First-principles data

crystal, case, method, remark, binding energy (positive if bound) relative to interstitial F 7.2 Å into the bixbyite In2O3 (Fermi level at the VBM of bixbyite In2O3) [eV]
near-interfacial (V_O + F) defect in the a-Al2O3/bixbyite In2O3(001) heterostructure, "site in bixbyite In2O3, depth 7.3 Å, origin at interface 1", DFT-r2SCAN, one site in one model; not checked against measurements, 3.17